Compound & Symmetry & Case & Method & Remark & Result \\
\hline
Ti2ZrC3 & Immm & on the lattice of Ti2VC3 & HSE06 & - & DOS near E_F (about ±0.2 eV) 0.094 states/eV per atom \\
rock-salt TiN & Fm-3m & +1% biaxial strain in the (111) plane & HSE06 & without LO-TO splitting & ω_max(Γ) 537 cm-1 \\